Simulation summary

We ran harmonic transition-state theory on optB88-vdW//rev-vdW-DF2 on the dissociation step *IrH(PF3)2 → *IrH(PF3) + *PF3 on the (110) facet of IrAl terminated by both Al and Ir (remark: the same calculation in rev-vdW-DF2 missed its lab check on barriers; only an estimate, as no saddle converged) and found that its log10 of the rate constant of the forward reaction in s⁻¹ at 200 °C is 2.8, its log10 of the rate constant of the forward reaction in s⁻¹ at 300 °C is 4.5, its log10 of the rate constant of the forward reaction in s⁻¹ at 400 °C is 5.7 and its common logarithm of the rate constant of the back reaction in s⁻¹ per site, at 300 °C and unit coverages is 0.9.